Y4Si3 (I-43d, #220) | r2SCAN | net magnetic moment 0.00 μB/atom
Sc2Co (I4/mcm, #140) | PBEsol+DMFT at 600 K with a fixed double counting, paramagnetic | paramagnet's gap by DMFT 0.0 eV | mass enhancement by DMFT 1.10 | electronic heat capacity coefficient γ by DMFT, per formula unit 9.4 mJ/(mol K²) | largest instantaneous local moment along one axis by DMFT 1.41 μB | paramagnet's largest lasting local moment along one axis by DMFT 0.10 μB
IrSbTe (P213, #198) | r2SCAN+D4 | formation energy -0.49 eV/atom
Mo3Mn3B8 (Pmm2), (110) surface | r2SCAN | surface energy 2.12 J/m2